Compound  Symmetry  System  Method  Result
Hf₂MoN₃  P-6m2  Nᵢ[0] center, supercell of 48 atoms  PBEsol  density of electronic states g(E) within roughly 0.4 eV on either side of the Fermi level 0.383 states/eV per atom
SrCu  Pnma  -  HSE06  density of electronic states g(E) within roughly 0.4 eV on either side of the Fermi level 0.483 states/eV per atom
Cs₂AgPbCl₆  I4/m  Br_Cl center (site 1 of 2), site fraction 1/18  vdW-DF-cx  density of electronic states g(E) within roughly 0.4 eV on either side of the Fermi level 0.152 states/eV per atom
V₄ZnGeC₂  P-6m2  S_C center, site fraction 1/8  mBEEF  density of electronic states g(E) within roughly 0.4 eV on either side of the Fermi level 0.644 states/eV per atom
CaCo₅Zn₇  C2  Vac_Co[0] center (next to 3 Co and 7 Zn), supercell of 26 atoms  PBEsol  density of electronic states g(E) within roughly 0.4 eV on either side of the Fermi level 0.728 states/eV per atom; spin polarization around the Fermi energy -39.91 %; net spin magnetisation per cell 9.227 μB; largest atomic spin magnetic moment 1.336 μB
CrRh2Se4  P-1  -  vdW-DF  density of electronic states g(E) within roughly 0.4 eV on either side of the Fermi level 0.438 states/eV per atom; largest atomic spin magnetic moment 3.339 μB
WMoCr  P3m1  -  PBEsol  density of electronic states g(E) within roughly 0.4 eV on either side of the Fermi level 0.611 states/eV per atom
TaSi₂C₃  Cm  Vac_Si[0] center (site 4 of 4), supercell of 36 atoms  r²SCAN  density of electronic states g(E) within roughly 0.4 eV on either side of the Fermi level 0.154 states/eV per atom
Sc3Se  I-4  -  PBEsol  density of electronic states g(E) within roughly 0.4 eV on either side of the Fermi level 1.190 states/eV per atom
ordered Ba₀.₅Sr₀.₅NiZnGe₂  C222  -  HSE06  density of electronic states g(E) within roughly 0.4 eV on either side of the Fermi level 0.352 states/eV per atom; maximum phonon frequency at Γ (simulation cell) 229.0 1/cm; E_mix (ref. SrNiZnGe₂ and BaNiZnGe₂, both I-4m2) 4.848 meV/atom
Cr₂Pd₉Sb  P4/mmm  Vac_Pd[0] center (site 2 of 4), supercell of 24 atoms  r²SCAN  density of electronic states g(E) within roughly 0.4 eV on either side of the Fermi level 0.848 states/eV per atom; spin polarization around the Fermi energy 42.76 %; net spin magnetisation per cell 13.61 μB; largest atomic spin magnetic moment 3.549 μB
ZrTaIr2  P4/mmm  -  HSE06  density of electronic states g(E) within roughly 0.4 eV on either side of the Fermi level 0.517 states/eV per atom
MgPd₄Sb  C2/m  -  HSE06  density of electronic states g(E) within roughly 0.4 eV on either side of the Fermi level 0.291 states/eV per atom
TiCo  Pnma  Vac_Co[0] center, supercell of 32 atoms  PBEsol  density of electronic states g(E) within roughly 0.4 eV on either side of the Fermi level 0.872 states/eV per atom
BaLaAl₂O₆  Fm-3m  Sc_La center, site fraction 1/4  PBEsol  density of electronic states g(E) within roughly 0.4 eV on either side of the Fermi level 0.608 states/eV per atom
Au3In3Sn  R-3  Ge substituting for Sn, 1 in 4  r²SCAN  density of electronic states g(E) within roughly 0.4 eV on either side of the Fermi level 0.369 states/eV per atom